Simulation summary

A defect pair of interstitial copper and a barium dopant on a hafnium site in m-HfO2 (charge 0, spin 1/2, about C1 symmetry, nucleus: O with 1 Cu at 1.91 Å, 2 Hf at 2.11 to 2.13 Å and 1 Ba at 2.55 Å, 1.91 Å from the atom with the most spin) was studied in PBEsol on HSE06 geometries, where its ¹⁷O hyperfine coupling (Axx + Ayy + Azz)/3 equals -22.4 MHz, its axial component of the ¹⁷O hyperfine tensor, (A∥ − A_iso)/2 equals -18.7 MHz, its quadrupolar coupling constant χ of oxygen-17 equals 4.82 MHz and its integrated spin magnetization in the atom's Voronoi volume equals 0.114 electrons.